an unsupported (100) nanosheet comprising 5 cationic layers of c-HfO$_2$ (Fm-3m) (both faces clean, not allowed to lower its symmetry) was studied in r2SCAN+rVV10 (remark: not checked against measurements; keeps its phase only while its symmetry is held), where its mean cation Bader charge in cation layer 1 (counted from the surface, mean of both faces) equals 2.59 e, its mean cation Bader charge in cation layer 2 (counted from the surface, mean of both faces) equals 2.68 e and its mean cation Bader charge in cation layer 3 (counted from the surface, mean of both faces) equals 2.69 e. Within r2SCAN+rVV10, an isolated slab with 5 metal-atom layers built from bulk P42/nmc Hf$_{0.5}$Zr$_{0.5}$O$_2$ in the (101) orientation (clean film at a biaxial strain of -1.5%, Hf planes alternating with Zr planes, indexed to a 3.6 × 3.6 × 5.2 Å bulk cell) (remark: not checked against measurements) is found to have a mean cation Bader charge in cation layer 1 (counted from the polarization's positive face) of 2.67 e, a mean cation Bader charge in cation layer 2 (counted from the polarization's positive face) of 2.69 e, a mean cation Bader charge in cation layer 3 (counted from the polarization's positive face) of 2.69 e, a mean cation Bader charge in cation layer 4 (counted from the polarization's positive face) of 2.69 e and a mean cation Bader charge in cation layer 5 (counted from the polarization's positive face) of 2.67 e. Within r2SCAN+rVV10, a slab model of the orthorhombic Pca21 ZrO$_2$ (101) surface (free-standing, 4 cation layers) (polar direction c, 37 Å² surface cell with 1 H⁺ attached to the negative face and 1 OH⁻ to the positive face) (remark: not checked against measurements) is found to have a mean cation Bader charge in cation layer 1 (counted from the polarization's positive face) of 2.62 e, a mean cation Bader charge in cation layer 2 (counted from the polarization's positive face) of 2.66 e, a mean cation Bader charge in cation layer 3 (counted from the polarization's positive face) of 2.68 e and a mean cation Bader charge in cation layer 4 (counted from the polarization's positive face) of 2.62 e. Within r2SCAN+rVV10, a (100) slab in vacuum with 12 cation layers cleaved from bulk rock-salt AlN (space group Fm-3m) (pristine surface) (remark: not checked against measurements) is found to have a mean cation Bader charge in cation layer 1 (counted from the surface, mean of both faces) of 2.44 e, a mean cation Bader charge in cation layer 2 (counted from the surface, mean of both faces) of 2.47 e, a mean cation Bader charge in cation layer 3 (counted from the surface, mean of both faces) of 2.47 e, a mean cation Bader charge in cation layer 4 (counted from the surface, mean of both faces) of 2.47 e, a mean cation Bader charge in cation layer 5 (counted from the surface, mean of both faces) of 2.47 e and a mean cation Bader charge in cation layer 6 (counted from the surface, mean of both faces) of 2.47 e. an isolated slab of 6 cation layers cleaved from bulk brookite TiO$_2$ parallel to (100) (top and bottom surfaces each with 1 HCl added per 28 Å², Miller indices of the 9.2 × 5.4 × 5.1 Å cell) was studied in r2SCAN+rVV10 (remark: not checked against measurements), where its mean cation Bader charge in cation layer 1 (counted from the surface, mean of both faces) equals 2.28 e, its mean cation Bader charge in cation layer 2 (counted from the surface, mean of both faces) equals 2.35 e and its mean cation Bader charge in cation layer 3 (counted from the surface, mean of both faces) equals 2.35 e.